Calculated properties

Crystal, Symmetry, Case, Functional, Calculated smallest direct gap [eV]
Ag2CuInSe4(100), #121, t_film = 3.6 Å, r²SCAN, 0.416
SrCuInSe3(010), #11, t_film = 4.0 Å, PBEsol, 1.575